Calculations on YCuOS in P4/nmm (at 5 GPa) with AM05 (remark: without LO-TO splitting) yield a highest zone-center phonon frequency of 568 cm-1.